Computed values

| Compound | Space group | System | Method | Remark | Change in the relaxed work of separation per Ru atom (its segregation energy from the crystal to the new surface, negative if it embrittles) [eV] | Relative change in the relaxed work of separation (from the pure crystal's) [%] |
|---|---|---|---|---|---|---|
| cobalt metal | P63/mmc, #194 | decohesion at a (0001) layer of ruthenium atoms substituting for cobalt, Ru coverage 4.78 atoms nm⁻² or 1 per 4 primitive 1×1 cells, no net cell charge, cleavage through a 1.98 Å interlayer gap | RPBE on rescaled PBEsol geometries | the same calculation in PBEsol missed its lab check | -0.13 | -2.6 |